First-principles data

When the gas-phase dissociation AsMe2(NiPr2) → AsMe(NiPr2) + CH3 is calculated with r2SCAN-D4//ωB97X-D3(BJ) (remark: not checked against measurements), the BDE at 0 K is 2.35 eV. When the reaction Si-C + HBr → Si-Br + H-C of one molecule with one Si-C bond in Si₄₀C₄₄H₆₀ model of a-SiC:H at 42 at% H (at one 1.88 Å bond picked as typical, with the attacked Si bonded to 3 C and 1 Si, and the leaving C to 2 H and 2 Si at angles of 101°, 113° and 116° to the bond) is calculated with r2SCAN+rVV10 (remark: the glass is a bond-switching model; other bonds change too; a higher saddle may lie on the way), the ΔE_ZPE at the TS (vs. free gas + empty glass) is -0.02 eV. When the recoil ejection of HfF from the surface of bare m-HfO₂(1̄11) surface with HF added (3.1 per nm²) (kick along the outward normal to the group HfF as a whole, which has 5 Hf-O bonds to the surface and whose Hf lies 2.23 Å below the highest atom, 1.31 nm² cell at 0 K, one trajectory after a recoil of 25.49 eV, the departing fragment being the kicked atoms with any ligands that hung on them, less any that have broken away) is calculated with r2SCAN molecular dynamics, the drag-back force on the escaping fragment at 97.3 fs is 2.58 eV/Å, the drag-back force on the escaping fragment at 119.8 fs is 2.06 eV/Å, the drag-back force on the escaping fragment at 143.8 fs is 1.45 eV/Å, the drag-back force on the escaping fragment at 172.3 fs is 2.50 eV/Å, the drag-back force on the escaping fragment at 202.3 fs is 1.87 eV/Å and the drag-back force on the escaping fragment at 239.8 fs is 0.83 eV/Å. We ran rev-vdW-DF2//r2SCAN+rVV10 on bare Ir(100) following sulfur adsorption, 13.6 × 10¹⁴ cm⁻² S added (1.18 nm² cell) (remark: a rebuilt layer, which a real surface needn't reach; r2SCAN+rVV10 missed its lab check on level shifts) and found that its E_vac − E_F is 5.33 eV and its work-function difference, modified minus unmodified surface is -0.48 eV. When brittle cleavage on a (110) plane containing an interstitial hydrogen layer in Fe (#229) (4.55 H per nm² or 1 per 4 primitive cells of the plane, neutral cell, cut between atomic planes 1.97 Å apart) is calculated with RPBE on rescaled PBEsol geometries, the segregation energy per H atom from the bulk to the relaxed fracture surface (negative for an embrittler) is -0.88 eV and the relative change in relaxed W_sep vs. the pure crystal is -13.8 %. When chd adsorbed on Ru(0001) precovered with 1.3 cod per nm² (1.59 nm² cell, chd: 1,3-cyclohexadiene, cod: 1,5-cyclooctadiene) is calculated with optB88-vdW//rev-vdW-DF2 (remark: the same calculation in rev-vdW-DF2 missed its lab check on clean surfaces; an adsorbed state may be short-lived), the chemisorption or physisorption energy (negative if bound) is -1.94 eV. We ran HSE06 on the Si_Zr–N_O complex in m-ZrO₂ (charge +2, spin 1/2, on the O site with 3 Zr at a mean 2.09 Å, about C1 symmetry, nucleus: O with 3 Zr at 2.05 to 2.15 Å, 2.69 Å from the atom with the most spin) and found that its isotropic ¹⁷O hyperfine constant A_iso is -2.92 MHz, its ¹⁷O anisotropic hfi parameter (A∥ − a)/2 is -2.00 MHz, its N↑ − N↓ in the atom's Voronoi cell is 0.010 electrons and its spin-up minus spin-down p occupation in the atom's PAW sphere is 0.008 electrons. We ran r2SCAN on Rh on N's site in VN (P-6m2) (remark: not checked against measurements; may not be converged with the cell's size) and found that its solution energy of Rh relative to bulk Rh and N₂ is 9.35 eV. When F diffusion into the Nb(110) surface (1.6 F atoms/nm², from its most stable site on the surface to that up to 2.15 Å deep) is calculated with RPBE + harmonic transition-state theory on rescaled rev-vdW-DF2 geometries and vibrations (remark: not checked against measurements), the log₁₀ rate constant (s⁻¹) at 200 °C is -30.5, the log₁₀ rate constant (s⁻¹) at 300 °C is -23.1 and the log₁₀ rate constant (s⁻¹) at 400 °C is -17.8. We ran rev-vdW-DF2//r2SCAN+rVV10 on the etch step CHF3(g) → CHF2 (on 1 La and 1 O) + F (on 3 La), with the surface's La-O formed (CHF3 breaking its C-F bond) on bare (0001) face of hexagonal-phase La₂O₃ (1.20 nm² cell) (remark: not checked against measurements; a lower path may exist) and found that its forward barrier from the adsorbed state is 2.00 eV, its energy of the transition state with respect to the infinitely separated reactants is 1.71 eV, its E_a,rev is 3.49 eV and its overall activation energy (maximum energy increase from any state to any subsequent state) is 2.00 eV. We ran HSE06 on fluorine substituting for oxygen in amorphous indium gallium zinc oxide (In:Ga:Zn = 1:3:6) (at an O site originally bonded to Ga at 1.82 Å, Ga at 1.83 Å, Zn at 1.98 Å) (remark: a learned potential made the glass; not checked against measurements; one site in one model) and found that its Fermi level, counted upwards from the conduction band minimum, at which the ion takes two electrons and parts into a neutral O vacancy and a distant ion (charge +1) is -0.03 eV. When I_As in CuAu-ordered AlGaAs₂ (an ordered alloy) is calculated with r2SCAN with HSE06 band edges, the 0–0 transition energy for hole capture starting from charge state 0 is 1.37 eV, the structural relaxation energy after a defect of charge 0 captures a hole is 0.42 eV, the mean phonon energy E_ph for capture of a hole by the 0 charge state is 24 meV, the Huang–Rhys factor S (lower bound, hole capture, q = 0) is 17.5, the classical energy barrier for hole capture by multiphonon emission at charge 0 is 0.53 eV and the emission linewidth at 300 K for hole capture by the 0 charge state is 0.36 eV. We ran transition-state theory on rev-vdW-DF2//r2SCAN+rVV10 on the reaction Y-O-H* + SiCl4 → Y-O-SiCl3* + HCl (next cycle's ligand exchange; following O-H* + YCp3 → O-Y(C5H5)2* + CpH and then O-Y(C5H5)2* + H2O → O-Y(C5H5)(OH)* + CpH and then O-Y(C5H5)(OH)* + H2O → O-Y(OH)2* + CpH; the grafted Y is bonded to three O and one OH of the surface) on (101) face of α-cristobalite (SiO₂) bearing 4.9 single silanols (≡Si–OH) per square nanometre (1.63 nm² cell) (remark: r2SCAN+rVV10 missed its lab check on barriers; a barrierless path may exist; a higher saddle may lie on the way; a surface group had already gained or lost an atom, unlike in the equation; the starting fragment isn't quite the equation's) and found that its lg(r/s⁻¹) per vacant site for reaction from the gas phase at 200 °C and 1 Torr is 3.8, its lg(r/s⁻¹) per vacant site for reaction from the gas phase at 300 °C and 1 Torr is 3.3, its lg(r/s⁻¹) per vacant site for reaction from the gas phase at 400 °C and 1 Torr is 2.9, its base-10 logarithm of the forward reaction rate constant (s⁻¹) from the adsorbed complex at 100 °C is 5.4, its base-10 logarithm of the forward reaction rate constant (s⁻¹) from the adsorbed complex at 200 °C is 7.1 and its base-10 logarithm of the forward reaction rate constant (s⁻¹) from the adsorbed complex at 300 °C is 8.2. We ran HSE06 (relaxed in HSE06) on an O vacancy in amorphous In-Ga-Sn oxide (In:Ga:Sn = 4:1:1) (mean over sites, Fermi level at the conduction band minimum, against ½O2) (remark: a learned potential made the glass; not checked against measurements; some of its traps are shallow in r2SCAN, and may ionise in a larger cell) and found that its formation energy of the defect in the 0 charge state is 3.35 eV. We ran r2SCAN ΔSCF on r2SCAN+rVV10 geometries on a C atom (in C12H33HfN4; bonded to 3 H and N; C-N 1.48 Å) of reacted Hf(NEtMe)4 (turned into C12H33HfN4 (with H from the slab, on O)) on (0001)-oriented β-Si₃N₄ with surface concentrations of 6.0 × 10¹⁴ OH/cm² and 6.0 × 10¹⁴ NH/cm² (coverage 0.67 per nm²) (remark: its lab check passed, but had no case like this; the surface is metastable, as it has a lower form; other products may be lower) and found that its C 1s BE (vs. E_vac of the adsorbate-free surface, one-point calibration to experiment) is 291.68 eV. We ran HSE06 on O-deficient site (V_O) with added N close to the a-ZrO₂/a-SiO₂ interface (1.2 Å into the amorphous ZrO2 from interface 1) (remark: one site in one model; a metastable level; the defect moves or rebonds away from this site; includes a wider rearrangement of the stack; an unsure charge correction; this method missed its lab check) and found that its +4/+3 CTL referenced to the VBM of amorphous ZrO₂ is 3.25 eV and its +3/+2 CTL referenced to the VBM of amorphous ZrO₂ is 2.22 eV. When an ordered monolayer of the phosphonic acid C8H19O3P (R-PO(OH)2 → RPO3H* + ½ H2, R = octyl) on bare (100)-oriented ZrN surface is calculated with optB88-vdW on rev-vdW-DF2 geometries (remark: not checked against measurements; a small difference, which magnifies errors), the ΔE_rxn per additional molecule for a coverage change from 3.18 to 3.82 nm⁻² (exothermic if negative) is -4.9 eV and the ΔE_rxn per additional molecule for a coverage change from 3.82 to 4.77 nm⁻² (exothermic if negative) is -5.1 eV. When the Liᵢ–Ca_Ga complex in wurtzite GaN (#186) (charge +1, spin 1/2, about Cs symmetry, nucleus: Ga with 4 N at 1.92 to 1.96 Å, 1.96 Å from the atom with the most spin, mean of 2 alike) is calculated with DD-PBE0 on HSE06 geometries, the e²qQ/h for ⁶⁹Ga is 23.4 MHz and the N↑ − N↓ in the atom's Voronoi cell is -0.008 electrons. We ran PBEsol on the band of the antisymmetric deformation of CH3 bonded to Si (2 modes per cell) at the reacting site after the step SiH3CH3(g) → SiH3* + CH3* (at the two atoms of one dimer (bare Si and bare Ge)) on (2×1) Si(001) with H termination everywhere else (2.4 nm² cell) (remark: not checked against measurements; the product may have lower forms; rough, from few k-points) and found that its IR intensity per cell summed over both in-plane directions is 3.1 km/mol. When the reaction HF(g) → HF(surface, split or whole) on H-saturated 4H-SiC(0001̄) (one H on each topmost C) after 2.0 HF/nm² of adsorption (0.98 nm² cell) is calculated with rev-vdW-DF2//r2SCAN+rVV10 (remark: r2SCAN+rVV10 missed its lab check on metals; a rebuilt layer, which a real surface needn't reach; on the hexagonally stacked one of this polytype's two terraces), the mean reaction energy between zero coverage and this coverage is -0.79 eV and the average reaction energy from 1.0 per nm² to this coverage is -0.77 eV. We ran r2SCAN on HSE06 geometries on the S_O–Na_Zn complex in wurtzite ZnO (#186) (charge 0, spin 1/2, about C3v symmetry, nucleus: Zn with 4 O at 1.94 to 2.01 Å, 5.04 Å from the atom with the most spin, mean of 3 alike) (remark: this charge is never the stable one) and found that its ⁶⁷Zn quadrupolar coupling constant C_Q is 4.64 MHz and its N↑ − N↓ in the atom's Voronoi cell is 0.006 electrons. When polar orthorhombic (Pca21) HfO₂ with Al on 12.5% of the cation sites and compensating vacancies on 3.12% of the O sites (clamped to the polar phase's (111) plane at -2% biaxial strain, in its own lowest orientation, one quasi-random Hf28Al4O62 cell) is calculated with LDA (remark: not checked against measurements), the shortest axis of the pseudocubic unit cell is 4.898 Å, the intermediate pseudocubic lattice parameter is 4.936 Å and the longest pseudocubic axis is 5.133 Å. We ran r2SCAN on indium on the germanium site at the undissociated screw dislocation in Ge (#227) (Burgers vector 1/2⟨110⟩, line along ⟨110⟩, core structure: glide set, reconstructed with a double period, one defect per 16.1 Å of line) and found that its nearest-neighbor distance of In at the dislocation core, charge state -1 is 2.56 Å, its Löwdin Q(In), core site, charge state -1 is 0.08 e, its distance of the lowest-energy site from the dislocation core centre, charge state -1 is 1.0 Å and its excess Voronoi volume of its most stable site in the clean dislocation core, for charge state -1 is 5.5 %. We ran HISS on near-interfacial O-site C in a heterostructure of amorphous Al₂O₃ on bixbyite-phase In₂O₃(001) (6.2 Å into the bixbyite In2O3 from interface 1) (remark: one site in one model; shallow levels aren't counted; includes a wider rearrangement of the stack; its depth differs with its charge) and found that its ground-state defect charge q for ε_F at the valence-band maximum of In₂O₃ (bixbyite) is 6 e and its stable charge state with the Fermi level at the conduction band minimum of bixbyite In₂O₃ is 2 e. We ran r2SCAN+rVV10 on a SrTiO₃–BaZrO₃ perovskite superlattice with (111) orientation (1 and 1 cation planes in turn, stress-free, space group I-4, pseudocubic axes a ≤ b ≤ c) (remark: this method missed its lab check; its symmetry isn't settled; omits the quantum motion that keeps real SrTiO3 non-polar) and found that its soft-mode frequency along the a axis is 20 cm^-1, its polar soft-mode frequency ω_SM along b is 20 cm^-1, its c-axis soft-mode frequency is 111 cm^-1, its soft-mode dielectric strength normalised to the sum over all polar phonons (E ∥ a) is 0.46, its relative contribution of the soft mode to the lattice dielectric constant along b is 0.46 and its fraction of the c-axis ionic permittivity due to the soft mode is 0.36. We ran DD-RSH-CAM on Fe on Al's site in InAl3As4 (P-43m) (an ordered alloy) and found that its d_NN(Fe–As) at q = 0 is 2.49 Å, its Fe dopant offset from the lattice site at q = 0 is 0.00 Å, its d_NN(Fe–As) at q = -1 is 2.53 Å and its Fe dopant offset from the lattice site at q = -1 is 0.00 Å. We ran HSE06 on Mo_In in c-In₂O₃ (charge +2, spin 1/2, on the In site with 6 O at a mean 2.19 Å, about C2 symmetry, nucleus: In with 6 O at 2.14 to 2.42 Å, 3.43 Å from the atom with the most spin, mean of 2 alike) (remark: the isotropic part lacks core polarization) and found that its ¹¹⁵In isotropic hyperfine constant is 56.2 MHz and its axial component of the ¹¹⁵In hyperfine tensor, (A∥ − a_iso)/2 is 0.97 MHz. When an ordered monolayer of the carboxylic acid C7H5F9O2 (R-COOH → RCOO* + ½ H2, R = 1H,1H,2H,2H-perfluorohexyl) on bare (0001)-oriented cobalt surface (3.81 molecules per nm², 2 per cell) is calculated with rev-vdW-DF2 (remark: not checked against measurements), the average reaction energy per adsorbate (uncoated surface and gas as reference, negative = favourable) is -1.40 eV, the areal reaction energy ΔE/A (uncoated surface and gas as reference, ΔE < 0 favorable) is -5.3 eV/nm² and the work function of the bare surface is 5.23 eV. When the gas-phase dissociation Zr(NCO)(NMe2)3 → Zr(NMe2)3 + NCO is calculated with B2GP-PLYP-D3(BJ)//ωB97X-D3(BJ) (remark: not checked against measurements), the BDE at 0 K is 5.66 eV. When the Zr_Ga–Li_Ga complex in beta-Ga₂O₃ (#12) (charge 0, spin 1/2, on the Ga site with 4 O at a mean 1.84 Å and the Ga site with 6 O at a mean 2.00 Å, about C1 symmetry) is calculated with DD-PBE0 on HSE06 geometries, the integrated spin density summed over all Ga sites is -0.02 electrons, the integrated spin density summed over all Li sites is 0.00 electrons, the integrated spin density summed over all O sites is 1.02 electrons and the integrated spin density summed over all Zr sites is 0.00 electrons. When Rh_Ga in 3C-GaP is calculated with DD-RSH-CAM, the emission linewidth at 300 K for hole capture by the -1 charge state is 0.28 eV. We ran HISS on the arsenic vacancy near the interface between HfO₂ and Ga-terminated GaAs(001) (7.6 Å into the GaAs from interface 1, the upper cation-terminated (001) face of GaAs against HfO2, at a site bonded to 4 Ga) (remark: one site in one model; the defect moves or rebonds away from this site; includes a wider rearrangement of the stack; the same calculation in HSE06 missed its lab check) and found that its U_eff (q = -2) is -0.74 eV.